Formula & Symmetry & Case & Method & Result \\
\hline
WSb₂O₆ & #2 & - & r²SCAN+SOC & ni at 900 K 3.7e+15 cm⁻³ \\
MgP₂O₆ & #15 & positive charge carriers (holes) & HSE06+SOC & thermoelectric power at 900 K and a carrier density of 1e+18 cm⁻³ 787 μV K⁻¹; thermoelectric power at 900 K and a carrier density of 1e+19 cm⁻³ 588 μV K⁻¹; thermoelectric power at 900 K and a carrier density of 1e+20 cm⁻³ 390 μV K⁻¹; thermoelectric power at 900 K and a carrier density of 1e+21 cm⁻³ 189 μV K⁻¹ \\